Simulation summary

4H-SiC (P6_3mc, No. 186), complex formed by a Ga atom occupying a Si lattice site and a B atom occupying a C lattice site, most stable geometry for each charge state / r²SCAN (remark: not checked against measurements) / lowest eigenvalue of the elastic dipole tensor in charge state 0 (positive for lattice expansion) 2.7 eV / intermediate principal elastic dipole component, charge 0 (sign convention: positive = expansive) 16.7 eV / P1 in the 0 charge state (elastic dipole principal values ordered P1 ≥ P2 ≥ P3, positive for dilatation of the crystal) 17.7 eV
wurtzite AlN (P6_3mc, No. 186), complex formed by a Zn atom occupying an Al lattice site and a Zn atom occupying an Al lattice site, most stable geometry for each charge state / r²SCAN (remark: not checked against measurements) / lowest of the three principal elastic dipole components, charge -1, Fermi level pinned to the VBM (positive = lattice dilation) 0.7 eV / P2 (principal elastic dipole components ordered P1 ≤ P2 ≤ P3, positive = expansive), q = -1, EF = E_VBM 13.8 eV / elastic dipole tensor, max. principal value (q = -1, EF at VBM, > 0 for expansion) 14.2 eV
hexagonal GaN, complex formed by a Li atom occupying a Ga lattice site and an As atom occupying a N lattice site, most stable geometry for each charge state / r²SCAN (remark: not checked against measurements) / lowest of the three principal elastic dipole components, charge -1, Fermi level pinned to the VBM (positive = lattice dilation) 11.5 eV / P2 (principal elastic dipole components ordered P1 ≤ P2 ≤ P3, positive = expansive), q = -1, EF = E_VBM 19.4 eV / elastic dipole tensor, max. principal value (q = -1, EF at VBM, > 0 for expansion) 19.4 eV
diamond cubic Si, complex formed by substitutional Te and substitutional In, most stable geometry for each charge state / r²SCAN / lowest eigenvalue of the elastic dipole tensor in charge state 0 (positive for lattice expansion) 9.6 eV / intermediate principal elastic dipole component, charge 0 (sign convention: positive = expansive) 15.9 eV / P1 in the 0 charge state (elastic dipole principal values ordered P1 ≥ P2 ≥ P3, positive for dilatation of the crystal) 15.9 eV
zinc blende GaAs (F-43m, No. 216), Pt atom occupying a Ga lattice site, most stable geometry for each charge state / DD-r2SCAN (remark: the spin is unsure) / lowest of the three principal elastic dipole components, charge -1, Fermi level pinned to the VBM (positive = lattice dilation) -2.9 eV / P2 (principal elastic dipole components ordered P1 ≤ P2 ≤ P3, positive = expansive), q = -1, EF = E_VBM -2.2 eV / elastic dipole tensor, max. principal value (q = -1, EF at VBM, > 0 for expansion) 4.9 eV
α-quartz SiO2 (P3_221, No. 154), complex formed by a Ga atom occupying a Si lattice site and a B atom occupying a Si lattice site, most stable geometry for each charge state / HSE06 (remark: the supercell may bias an open shell's anisotropy; not checked against measurements) / lowest of the three principal elastic dipole components, charge -1, Fermi level pinned to the VBM (positive = lattice dilation) -4.7 eV / P2 (principal elastic dipole components ordered P1 ≤ P2 ≤ P3, positive = expansive), q = -1, EF = E_VBM -0.8 eV / elastic dipole tensor, max. principal value (q = -1, EF at VBM, > 0 for expansion) 2.9 eV